Simulation summary

compound & space group & theory & remark & calculated energy depth to which empty surface states extend into the bandgap [eV] & calculated energy by which filled surface states extend into the bandgap [eV] & calculated portion of the bandgap spanned by surface states [eV] \\
\hline
orthorhombic HfZr$_2$N$_4$ (hafnium zirconium nitride) & No. 63 & a search for surface states (r2SCAN) & - & 0.00 & 0.00 & 0.00 \\
monoclinic ZnGeAsP & No. 9 & a search for surface states (r2SCAN+rVV10) & may differ on a face or cut of like energy & 0.71 & 0.00 & 0.71 \\
orthorhombic calcium hafnate & No. 62 & a search for surface states (r2SCAN) & may differ on a face or cut of like energy & 0.87 & 0.72 & 1.58 \\
chalcopyrite CdSnP2 & I-42d & a search for surface states (r2SCAN) & may differ on a face or cut of like energy & 0.00 & 0.00 & 0.00 \\
wurtzite-derived Zn$_3$WN$_4$ & - & a search for surface states (r2SCAN) & may differ on a face or cut of like energy & 0.00 & 0.17 & 0.17 \\
SrTm2O4 & Pnma & a search for surface states (r2SCAN) & 4f levels left out & 0.61 & 0.29 & 0.91 \\
Ag2HgSnSe3S & Cm & a search for surface states (r2SCAN+rVV10) & a learned potential puts a cut that couldn't be used 0.07 J/m² lower; a narrow gap among heavy atoms, without spin-orbit coupling & 0.00 & 0.09 & 0.09 \\
chalcopyrite zinc silicon arsenide & No. 122 & a search for surface states (r2SCAN) & may differ on a face or cut of like energy & 0.75 & 0.00 & 0.75 \\
Ag3GeP7 & P21/m & a search for surface states (r2SCAN) & - & 0.02 & 0.02 & 0.04 \\
monoclinic Zn$_2$Sn$_2$AsP$_3$ & No. 5 & a search for surface states (r2SCAN+rVV10) & may differ on a face or cut of like energy & 0.35 & 0.00 & 0.35 \\
tetragonal MgCdSn$_2$P$_4$ (magnesium cadmium tin phosphide) & No. 82 & a search for surface states (r2SCAN+rVV10) & may differ on a face or cut of like energy & 0.24 & 0.00 & 0.24 \\
thallium(I) nitrate-III & No. 62 & a search for surface states (r2SCAN) & may differ on a face or cut of like energy & 0.00 & 0.06 & 0.06 \\
CdZnTe2 & P-4m2 & a search for surface states (r2SCAN+rVV10) & may differ on a face or cut of like energy & 0.00 & 0.01 & 0.01 \\
monoclinic Mg$_2$Ge$_2$As$_3$P & No. 5 & a search for surface states (r2SCAN) & - & 0.57 & 0.00 & 0.57 \\
SrBi2O6 & P-31m & a search for surface states (r2SCAN) & may differ on a face or cut of like energy & 0.00 & 0.14 & 0.14 \\
Bi2Zr4O11 & C2/c & a search for surface states (r2SCAN) & - & 0.00 & 0.25 & 0.25 \\